Computed values

Within r2SCAN on r2SCAN+rVV10 geometries, intact adsorbed pyridine on bare monoclinic-phase HfO2 (-111) substrate (surface concentration Γ = 0.76 nm⁻²) is found to have a ΔE_vac (adsorbate-covered minus adsorbate-free surface) of -1.10 eV. Within r2SCAN on r2SCAN+rVV10 geometries, the adsorbed product of the step O-Mo(NtBu)2(NMe2)* → O-MoH(NtBu)2* + MeN=CH2 (earlier: Mo(NtBu)2(NMe2)2 binds at O-H and loses NMe2 as HNMe2) on silanol-terminated SiO2 (α-cristobalite, (101) face) with 4.9 single ≡Si–OH sites per nm² (surface concentration Γ = 0.61 nm⁻²) (remark: the product may have lower forms) is found to have a ΔE_vac (adsorbate-covered minus adsorbate-free surface) of -0.43 eV. Within r2SCAN on r2SCAN+rVV10 geometries, intact adsorbed tBuOH on a-Al2O3 (7.2 OH/nm²) (surface concentration Γ = 0.90 nm⁻²) (remark: one small patch, and a learned potential made the glass; the surface is metastable, as it has a lower form) is found to have a ΔE_vac (adsorbate-covered minus adsorbate-free surface) of -0.87 eV.